DFT results

TiS₂ (space group I4₁/amd), Au_Ti, 1 in 8
functional: HSE06 hybrid DFT
remark: doubtful: it includes the strain energy of another functional's geometry
substitution energy: 5.99 eV

VNbO₅ (space group Pnma), S_O (site 4 of 4), 1 in 20
functional: evGW0@r²SCAN
theoretical widest gap near the Fermi level: 3.291 eV
theoretical gap between filled and empty levels: 3.291 eV

RuLa₃Te (space group C2/m), I_Te, 1 in 6
functional: r2SCAN meta-GGA
remark: doubtful: the cells may differ in a second way, such as a distortion that only some of them made, so their differences needn't come from the stated change
lattice constant a: 12.29 Å
lattice constant b: 4.503 Å
lattice constant c: 11.82 Å
mean distance from the doped site to its 9 nearest neighbours: 3.623 Å
change in volume per atom: 2.175 %

Pd₂Ge₂SeS (space group P2₁)
functional: PET-OMat-S (machine-learned potential)
volume: 18.4 Å³/atom

Cs3K2RbS6 (space group Imm2)
functional: r2SCAN meta-GGA
shear modulus (Hill average): 3.94 GPa
Young's modulus (Hill average): 10.79 GPa
energy of mixing from CsRbS2 and CsKS2 in the Imm2 structure: -0.164 meV/atom
Poisson's ratio (Hill average): 0.368
longitudinal speed of sound in a polycrystal: 2.672 km/s
transverse speed of sound in a polycrystal: 1.219 km/s

Cu₄Ni₂Ca (space group I4/mmm), Au_Ni, 1 in 8
functional: r²SCAN-L
density of states within about 0.4 eV of the Fermi level: 0.578 states/eV per atom

Ta₃CN₂ (space group P6̄m2)
functional: DFT (PBEsol)
density of states within about 0.4 eV of the Fermi level: 0.380 states/eV per atom

Ga₆FeY₂ (space group Fm3̄m)
functional: HSE06 hybrid DFT
net moment: 0.26 μB/atom

GeBi₂S₄ (space group R3̄m), two-dimensional (2D) nanosheet, 1 layer
functional: HSE06 hybrid DFT
theoretical smallest direct gap: 1.645 eV
hole mass (harmonic mean over directions): 1.050 m_e

RhFeTa₄ (space group P4/mcc)
functional: optB86b-vdW
remark: doubtful: it includes the strain energy of another functional's geometry
energy of formation: -0.23 eV/atom

Mn₃MoTi₂, slab cut parallel to the (110) plane, about 8 Å thick
functional: DFT (PBEsol)
work function: 4.69 eV

Hg₂Mg₂STe₃ (space group Pm)
functional: r2SCAN meta-GGA
hole mass (harmonic mean over directions): 0.250 m_e
energy of mixing from Mg4STe3 and Hg4STe3 in the R3m structure: 9.408 meV/atom

Au₂RhSr₈ (space group C2/m), (1 1 0) surface, 7.6 Å film
functional: r2SCAN meta-GGA
density of states within about 0.2 eV of the Fermi level: 0.593 states/eV per atom

RhPt8Pd2 (space group C2/m), (100) surface, 6.8 Å film
functional: DFT (PBEsol)
surface energy: 2.14 J/m2

Mo2ReS5Te (space group Cm), Sb substituting for Te, 1 in 4
functional: PET-OMat-S (machine-learned potential)
remark: doubtful: it includes the strain energy of another functional's geometry
substitution energy: -0.03 eV

Al₃Au₂Ba (space group C2/m), (1 1 0) surface, 12.5 Å film
functional: DFT (PBEsol)
surface energy: 1.02 J/m2

SnSi₃CGe₃ (space group R3m)
functional: DFT (PBEsol)
energy of formation: 0.21 eV/atom

ordered ZnS₀.₅Se₀.₅ (space group Cm), Te_S (site 1 of 3), 1 in 9
functional: rev-vdW-DF2
theoretical widest gap near the Fermi level: 1.301 eV
theoretical gap between filled and empty levels: 1.301 eV

Pb3Sn2Se5 (space group Immm), (100) surface, 8.5 Å film
functional: PET-MAD-S 1.6 (machine-learned potential)
surface energy: 0.24 J/m2

L12 Ru₃Nb (space group Pm3̄m), Al_Nb, 12.5% Al
functional: r2SCAN meta-GGA
lattice constant a: 3.863 Å
mean distance from the doped site to its 12 nearest neighbours: 2.693 Å
change in volume per atom: -0.632 %

AlPt₅ (space group P6̄2m), (101̄0) surface, 8.3 Å film
functional: r2SCAN meta-GGA
surface energy: 2.01 J/m2

Rh₅NiMg₅P (space group P1), far pair
functional: HSE06 hybrid DFT
density of states within about 0.4 eV of the Fermi level: 0.222 states/eV per atom

CeLi₃As₂ (space group P3̄m1)
functional: DFT (PBEsol)
net moment: 0.15 μB/atom

Al₂Ta₂Hf (space group P4/mbm), (1 0 1) surface, 10.8 Å film
functional: rMS-RPBEl
remark: doubtful: it includes the strain energy of another functional's geometry
surface energy: 2.28 J/m2